Computed values

Formula & Symmetry & Functional & Remark & Result \\
\hline
WFeMn$_{2}$O$_{6}$ & P1 & r²SCAN+U and HSE06 & signs depend on the cell's orientation & d$_{11}$ -3.7 pC/N; d$_{12}$ 5.3 pC/N; d$_{13}$ 0.5 pC/N; d$_{14}$ 15.1 pC/N; d$_{15}$ -8.5 pC/N; d$_{16}$ 8.8 pC/N \\
CaLaFeTiO6 & Pc & r²SCAN+U and HSE06 & signs depend on the cell's orientation & d$_{31}$ -0.4 pC/N; d$_{32}$ -0.2 pC/N; d$_{33}$ 1.1 pC/N; d$_{35}$ -0.5 pC/N \\
Cu2MgTiSe4 & I-42m & r²SCAN & signs depend on the cell's orientation & d$_{14}$ 0.2 pC/N; d$_{36}$ -6.9 pC/N \\
AlNb3(PO4)6 & R3 & r²SCAN & signs depend on the cell's orientation & d$_{11}$ 0.0 pC/N; d$_{14}$ -1.3 pC/N; d$_{15}$ 1.0 pC/N; d$_{22}$ 0.4 pC/N; d$_{31}$ 0.5 pC/N; d$_{33}$ -2.3 pC/N \\